First-principles data

| compound | symmetry | theory | result |
|---|---|---|---|
| C2GaMo3 | P63/mmc | HSE06 | frequency of the lowest Γ-point optical mode (negative values denote imaginary frequencies) 52.03 cm^-1 |
| Ba2CN2H2 | P-3m1 | r2SCAN | enthalpy of formation -0.83 eV per atom |